DFT results

Cu4IrTi (space group F-43m, no. 216) / PET-OMAD-S (machine-learned potential) (remark: without LO-TO splitting) / top optical phonon: 408 cm⁻¹
MgTaRuPt (space group F-43m) / PBEsol (remark: without LO-TO splitting) / top optical phonon: 315 cm⁻¹